Computed values

UFe2B2 in I4/mmm | r²SCAN | largest atomic moment 1.60 μB | magnetisation 0.29 T | size of the spin polarisation at Fermi level 18 % | lead of parallel spins over the best other order 81 meV per magnetic atom
Y₃Fe₂Ge₃ in Cmcm, no. 63 | r²SCAN | largest atomic moment 2.64 μB | magnetisation 0.00 T | size of the spin polarisation at Fermi level 0.0 % | lead of parallel spins over the best other order -52.7 meV per magnetic atom
YZrSb in P4/nmm | r2SCAN+rVV10 (remark: the magnetic order is undecided) | largest atomic moment 0.14 μB | magnetisation 0.08 T | size of the spin polarisation at Fermi level 24 % | lead of parallel spins over the best other order 3 meV per magnetic atom
ScCoC in P4₂/mmc, no. 131 | r²SCAN | largest atomic moment 1.24 μB | magnetisation 0.00 T | size of the spin polarisation at Fermi level 0.0 % | lead of parallel spins over the best other order -46.2 meV per magnetic atom
Lu3N2 in R-3m | r²SCAN | largest atomic moment 0.06 μB | magnetisation 0.09 T | size of the spin polarisation at Fermi level 14 % | lead of parallel spins over the best other order 29 meV per magnetic atom
MnFe₆Rh in R-3m, no. 166 | r²SCAN | largest atomic moment 3.49 μB | magnetisation 2.47 T | size of the spin polarisation at Fermi level 52 % | lead of parallel spins over the best other order 63.1 meV per magnetic atom
InCrS2 in Cm | r2SCAN+rVV10 | largest atomic moment 2.70 μB | magnetisation 0.00 T | lead of parallel spins over the best other order -18.7 meV per magnetic atom
2H-NbSe2 in P63/mmc | r2SCAN+D4 (remark: the magnetic order is undecided) | largest atomic moment 0.53 μB | magnetisation 0.15 T | size of the spin polarisation at Fermi level 64 % | lead of parallel spins over the best other order 3 meV per magnetic atom